Computed values

| Crystal | Space group | Theory | a-axis length [Å] | Lattice parameter c [Å] |
|---|---|---|---|---|
| Mg$_2$TiRh$_4$In | P4/mmm, no. 123 | r²SCAN | 4.369 | 6.294 |